First-principles data

[MVS] rhombohedral Ca2BiS (R-3m), P_{S} center, 1 of 7 replaced: density of states within about 0.4 eV of the Fermi level = 0.079 states/eV per atom
[OFR2] tetragonal Ti7Bi (I4/mmm): density of states within about 0.4 eV of the Fermi level = 1.304 states/eV per atom
[r2SCAN meta-GGA] tetragonal NbPt6Sn (P4/mmm), neutral Vac_{Pt} center (next to 4 Nb and 8 Pt), 32-atom host supercell: density of states within about 0.4 eV of the Fermi level = 0.520 states/eV per atom
[DFT (PBEsol)] tetragonal Y4FeZn3 (P4/mmm), Ga_{Zn} center (14-fold site), 1 of 12 replaced: density of states within about 0.4 eV of the Fermi level = 1.021 states/eV per atom, spin polarisation near the Fermi level = -27.87 %, largest spin moment on one atom = 1.653 μB
[DFT (PBEsol)] TiMo6Co (C2/m), neutral Ti-on-Mo antisite (next to 2 Co, 10 Mo and 2 Ti), 24-atom cell: density of states within about 0.4 eV of the Fermi level = 0.913 states/eV per atom, spin polarisation near the Fermi level = 0.13 %, net spin moment of the cell = 4.895 μB, largest spin moment on one atom = 1.330 μB
[optPBE-vdW] monoclinic SrMg9Y2 (C2/m): density of states within about 0.4 eV of the Fermi level = 0.834 states/eV per atom
[r2SCAN+SOC] L12 TiPd3 (Pm-3m), Pt_{Pd} center, Pt doping level: 8.33%: density of states within about 0.4 eV of the Fermi level = 0.773 states/eV per atom
[r2SCAN meta-GGA] orthorhombic Co2RuNiCu3 (Fmm2): density of states within about 0.4 eV of the Fermi level = 0.842 states/eV per atom, spin polarisation near the Fermi level = -37.72 %, largest spin moment on one atom = 2.024 μB
[r2SCAN meta-GGA] orthorhombic Ca3Pt2Rh2Ge4 (Immm): density of states within about 0.4 eV of the Fermi level = 0.376 states/eV per atom
[HSE12s] Ca2Pt3NiSi4 (P-4m2): density of states within about 0.4 eV of the Fermi level = 0.363 states/eV per atom
[optB88-vdW] orthorhombic Hf2TiNi4Si4 (Immm), Ag_{Ni} center, 1 of 12 replaced: density of states within about 0.4 eV of the Fermi level = 0.446 states/eV per atom
[SOGGA] tetragonal YAu2Si2 (I4/mmm), neutral Au_{i} center, 25-atom host supercell: density of states within about 0.4 eV of the Fermi level = 0.280 states/eV per atom
[HSE06 hybrid DFT] tetragonal ScHfZn2 (P4/mmm): density of states within about 0.4 eV of the Fermi level = 0.498 states/eV per atom
[r2SCAN+rVV10] FeCoNi2B2 (Cm), Zn substituting for Co, 1 in 6: density of states within about 0.4 eV of the Fermi level = 0.613 states/eV per atom, spin polarisation near the Fermi level = -55.83 %, net spin moment of the cell = 23.72 μB, largest spin moment on one atom = 2.536 μB
[DFT (PBEsol)] orthorhombic Pt2Ni3CuAl6 (Amm2), neutral Vac_{Al} center (next to 6 Al, 4 Ni and 4 Pt), 24-atom host supercell: density of states within about 0.4 eV of the Fermi level = 0.377 states/eV per atom
[HSE12] hexagonal FeNiGe (P-62m): density of states within about 0.4 eV of the Fermi level = 0.233 states/eV per atom, spin polarisation near the Fermi level = -8.67 %, largest spin moment on one atom = 3.197 μB
[HSE06+D3(BJ)] trigonal Pt5SSe8Te (P3m1), neutral Vac_{Pt} center (site 5 of 5), 45-atom host supercell: density of states within about 0.4 eV of the Fermi level = 0.188 states/eV per atom
[BEEF-vdW] tetragonal Mg2MnAu9 (P4/mmm): density of states within about 0.4 eV of the Fermi level = 0.341 states/eV per atom, spin polarisation near the Fermi level = -21.48 %, largest spin moment on one atom = 4.090 μB
[DFT (PBEsol)] monoclinic V5Cr6MoGe4 (C2): density of states within about 0.4 eV of the Fermi level = 0.589 states/eV per atom, energy of mixing from Cr3Mo3Ge2 and V3Cr3Ge2 in the R32 structure = -2.808 meV/atom
[r2SCAN meta-GGA] trigonal TaWMo2P4 (P3m1): density of states within about 0.4 eV of the Fermi level = 0.393 states/eV per atom
[r2SCAN meta-GGA] hexagonal Hf3GaN2 (P63/mmc), Si_{Ga} center, Si doping level: 12.5%: density of states within about 0.4 eV of the Fermi level = 0.309 states/eV per atom
[r2SCAN meta-GGA] monoclinic Sc4AsSb2Bi (P2/m), neutral As_{Bi} center, 32-atom host supercell: density of states within about 0.4 eV of the Fermi level = 0.167 states/eV per atom
[HISS] hexagonal copper(I) phosphide (P63cm), Sn_{P} center, 1 of 6 replaced: density of states within about 0.4 eV of the Fermi level = 0.115 states/eV per atom
[r2SCAN meta-GGA] trigonal Pd6Sb2P (P31m): density of states within about 0.4 eV of the Fermi level = 0.522 states/eV per atom
[DFT (PBEsol)] La2Rh4GaAs3 (C222): density of states within about 0.4 eV of the Fermi level = 0.642 states/eV per atom
[HSE06 hybrid DFT] SrAg3Ga2 (C2/m): density of states within about 0.4 eV of the Fermi level = 0.382 states/eV per atom
[DFT (PBEsol)] trigonal EuAl2Ge2 (P-3m1), neutral Ge_{Al} center, 30-atom host supercell: density of states within about 0.4 eV of the Fermi level = 1.362 states/eV per atom, spin polarisation near the Fermi level = 87.36 %, net spin moment of the cell = 41.52 μB, largest spin moment on one atom = 6.747 μB
[DFT (PBEsol)] orthorhombic Pd3CuO6 (Cmmm): density of states within about 0.4 eV of the Fermi level = 0.345 states/eV per atom
[HSE06 hybrid DFT] triclinic MgNiZn11 (P-1): density of states within about 0.4 eV of the Fermi level = 0.266 states/eV per atom
[DFT (PBEsol)] tetragonal WCoPt2 (I4/mmm): density of states within about 0.4 eV of the Fermi level = 1.044 states/eV per atom, spin polarisation near the Fermi level = -28.61 %, largest spin moment on one atom = 0.627 μB
[HSE06 hybrid DFT] Ca4InSb (P4/mmm), Cd substituting for Sb, 1 in 4: density of states within about 0.4 eV of the Fermi level = 0.397 states/eV per atom
[HSE06 hybrid DFT] LaMn2BSi2 (P4/mmm), C substituting for B, 1 in 4: density of states within about 0.4 eV of the Fermi level = 0.255 states/eV per atom